Calculated properties

Q: What does DFT (r2SCAN) give for the (010) surface of Si4C3Ge (Cm) (4.8 Å film) (remark: doubtful)?
A: The WF is 5.11 eV.